Calculated properties

the Si–N bond-breaking reaction between OH⁻ and SiF2-NH in the Si3N4 model ring SiF2NH(SiH2NH)3 under aqueous conditions (3 added explicit waters, c(etchant) = 1 mol/L, along the associative path) was studied in ωB97M-V/SMD//B3LYP-D4 (remark: this method missed its lab check), where its Gibbs energy of the product complex relative to the separated reactants (25 °C) equals -71.7 kJ/mol.
Within RPBE on PBEsol geometries, H_i at the 1/2⟨110⟩ 60° dislocation in cubic Au (space group No. 225) (Burgers vector b = 1/2⟨110⟩, ξ = ⟨110⟩, glide on (111), linear defect density of 1 per 8.7 Å) (remark: the same calculation in r2SCAN missed its lab check in other metals) is found to have a binding energy to the dislocation (positive if they attract) of 0.10 eV.
Within HSE06, diffusion of interstitial Zn in tetragonal HfO4Si (space group No. 141) (path: the lowest for long-range travel along one line, charge 0) (remark: not checked against measurements) is found to have a migration barrier of 0.66 eV, a migration volume (positive if pressure raises the barrier) of -1.1 Å³, a slope of the migration barrier with tensile biaxial strain in the (001) plane of -126 meV/% and a slope of the migration barrier with tensile strain under uniaxial stress along [100] of -60 meV/%.
An O atom (bonded to 3 In and 1 Zn; 3.62 Å from the defect) at an O vacancy (charge +2; the missing O was bonded to 2 In and 2 Zn; nearest metals Zn at 1.9 Å, In at 1.9 Å, Zn at 2.0 Å, In at 2.5 Å and Zn at 3.0 Å) in amorphous ternary oxide containing indium and zinc in a mole ratio of 1 to 2 was studied in r2SCAN (remark: not checked against measurements; a learned potential made the glass; without the cell's charged background, about 0.2 eV higher per unit of positive charge; with the core hole its sign may differ), where its initial-state O 1s binding-energy shift (relative to its element's mean in the defect-free film) equals 0.06 eV and its initial-state O 1s binding-energy shift (relative to the same atom without the defect) equals 0.01 eV.
a Ga vacancy near the interface of Al2O3 on As-terminated In0.5Ga0.5As(001) (2.4 Å into the In0.5Ga0.5As from interface 2, the lower As-terminated (001) face of In0.5Ga0.5As against Al2O3, at a site bonded to 4 As) was studied in HSE06 (remark: one site in one model; one charge is only metastable; the defect moves or rebonds away from this site; not converged with the cell's size; this method missed its lab check; includes rebonding), where its mass-weighted displacement ΔQ between the charge states (+1/-1) equals 37.1 amu^½ Å.
the O interstitial near the amorphous HfO2/monolayer WSe2 interface (6.8 Å into the amorphous HfO2 from interface 2, bonded to 2 Hf + 1 O at charge 0, bonded to 3 Hf at charge -2, Fermi level at the VBM of monolayer WSe2, against O2 molecules) was studied in r2SCAN+rVV10 (remark: one site in one model; its depth differs with its charge; not checked against measurements), where its formation energy (charge -2) equals -0.56 eV.
Within PBEsol on r2SCAN+rVV10 geometries, a short-circuited capacitor of tetragonal P4mm PbZr0.5Ti0.5O3(001) with TiC(001) electrodes (17 cation planes thick, ending in (Zr,Ti)O2, ordered alloy, rock-salt TiC strained to fit the film, abrupt single-domain model) (remark: not checked against measurements; the electrode is strained by up to 7.7%; carriers spilled into the film in r2SCAN+rVV10, so barriers and fields reflect a pinned band edge, not the interface) is found to have an out-of-plane electric field in the film (negative if it opposes the polarization) of -3.2 MV/cm.
Within harmonic transition-state theory on optB88-vdW//rev-vdW-DF2, the decomposition of MoF6* to MoF5* + F* over silicon-terminated tetragonal MoSi2(112) with preadsorbed iodine (4.8 atoms/nm²) (slab cell with a surface area of 1.24 nm²) (remark: the same calculation in rev-vdW-DF2 missed its lab check on clean surfaces' barriers; the surface itself rearranges; the layer rearranges into a higher form than its reference, and a lower one may exist; any barrier to entering the layer is left out; may be too fast, as any rise to the separated fragments isn't counted) is found to have a log10 of the reaction probability per collision from the gas (300 °C, if the layer doesn't block it) of 0.0.
Within binary-encounter-Bethe (BEB) theory on G0W0 levels//ωB97X-D3(BJ), gaseous YI2 (name: yttrium diiodide) (remark: not checked against measurements) is found to have a total electron-impact ionization cross section at 50 eV of 17.0 Å², a total electron-impact ionization cross section at 70 eV of 16.4 Å², a total electron-impact ionization cross section at 100 eV of 14.9 Å², a total electron-impact ionization cross section at 200 eV of 10.7 Å², a total electron-impact ionization cross section at 500 eV of 5.84 Å² and a total electron-impact ionization cross section at 1000 eV of 3.44 Å².
A Zn atom (with a share of the trapped electrons; neighbours O at 1.94, 1.97 and 2.12 Å; nearest metal Ga at 2.47 Å; 1.73 Å from the defect) at an O vacancy holding one H (charge -1; as H on metal; the missing O was bonded to 1 In, 1 Ga and 1 Zn; nearest metals Ga at 1.5 Å, Zn at 1.7 Å, In at 2.3 Å, Zn at 3.0 Å and Zn at 3.3 Å) in low-density amorphous InGaZnO4 (5.24 g/cm³) was studied in LAK ΔSCF on r2SCAN geometries (remark: not checked against measurements; a learned potential made the glass; it may ionize in a larger cell; metals trap two of the electrons, and in HSE06 such forms are almost never as stable as charge +1; without the cell's charged background, about 0.2 eV higher per unit of positive charge), where its core-level Zn 2p binding-energy shift (relative to its element's mean in the defect-free film) equals -0.60 eV.
polar orthorhombic (Pca21) HfO2 with La on 12.5% of the cation sites and compensating vacancies on 3.12% of the O sites, with the dopants clustered on neighbouring sites (stress-free, Hf28La4O62 cell, uniform polarization reversal through the tetragonal structure) was studied in PBEsol (remark: the same calculation in r2SCAN+rVV10 missed its lab check; the polar phase is strongly distorted; real films switch at far lower fields), where its intrinsic coercive field from the path's steepest slope (forward) equals 4.5 MV/cm and its intrinsic coercive field from the path's steepest slope (backward) equals 4.5 MV/cm.
Within RPBE on r2SCAN geometries, Y_i in amorphous Ta50Si20N30 (relaxed from the largest voids, site-averaged) (remark: the same calculation in r2SCAN missed its lab check; a learned potential made the glass; other atoms move most in some hops; some hops don't start from their lowest state; an estimate, as the glass settled further at some sites; single hops understate the barrier to diffusion) is found to have a solution energy at the easiest hop's saddle (against bulk Y) of 1.66 eV.
W diffusion along the coincidence interface of Ru(0001) with Ti-terminated TiN(111) (matched at 16:13 surface cells, rotated by 13.9°, TiN strained by 0.3% and 0.3%) was studied in RPBE (remark: the same calculation in r2SCAN missed its lab check; an idealized interface), where its migration barrier of the pair of substitutional W and a vacancy on Ru sites (along [2-1-10]) equals 2.53 eV and its migration barrier of the pair of substitutional W and a vacancy on Ru sites (along [01-10]) equals 2.53 eV.
Interstitial B in TiAlN2 (space group I41/amd) (most stable site, B next to 3 N and 1 Al, B taken from α-rhombohedral B) was studied in PBEsol on rescaled r2SCAN geometries (remark: not checked against measurements), where its solution energy (without zero-point energy) equals 5.16 eV.
Within rev-vdW-DF2, the band of the symmetric C-H stretch of CH3 bonded to C (6 modes per cell) at the reacting site after the step O-H* + Hf(NEt2)4 → O-Hf(NEt2)3* + HNEt2 on SiO2(101) (α-cristobalite, 4.9 single silanols/nm²) (1.6 nm² per periodic cell) (remark: not checked against measurements; the product may have lower forms) is found to have an infrared intensity (per cell, field normal to the surface) of 33 km/mol.
Within DD-PBE0 on HSE06 geometries, Ge on Ga's site next to N on O's site in beta-Ga2O3 (space group C2/m) (charge +1, spin 1/2, on the Ga site with 4 O at a mean 1.84 Å and the O site with 3 Ga at a mean 1.87 Å, about C1 symmetry, nucleus: Ga with 4 O at 1.82 to 1.87 Å, 3.39 Å from the atom with the most spin) is found to have a quadrupole coupling eQVzz/h of ⁶⁹Ga of -16.7 MHz and a net spin on the atom (in its Voronoi cell) of -0.001 electrons.